Crystal, Space group, System, Method, Remark, Result
zinc-blende gallium(III) phosphide, -, "Zr_Ga, net spin 0 μB at charge +1 and 1 μB at charge 0", HISS, "such barriers missed their lab check, and real ones can be far lower", electron capture barrier from Marcus theory (initial charge state +1) 2.03 eV
2H-aluminum nitride, -, "Vac_Al–C_N complex, net spin 0 μB at charge 0 and 1 μB at charge -1, in a metastable form at charge -1", DD-r²SCAN, "it has rearranged away from the named sites; one charge is never the lowest (negative U); the same atoms are lower as another defect; such barriers missed their lab check, and real ones can be far lower", electron capture barrier from Marcus theory (initial charge state 0) 0.34 eV
wurtzite GaN, P63mc, "Be on Ga's site next to a vacancy of Ga, net spin 2 μB at charge -2 and 1 μB at charge -3", r2SCAN, "the pair isn't bound at some charges; other motions may carry the capture; the carrier moves to other atoms on the way, and a lower barrier may exist; such barriers missed their lab check, and real ones can be far lower", Marcus barrier height for hole trapping at the defect with charge -3 0.98 eV
α-quartz SiO2, P3221, "Al on Si's site next to Ge on Si's site, net spin 2 μB at charge +1 and 1 μB at charge 0, in a metastable form at charge +1", DD-r²SCAN, "the pair isn't bound at some charges; such barriers missed their lab check, and real ones can be far lower", Marcus barrier height for hole trapping at the defect with charge 0 0.00 eV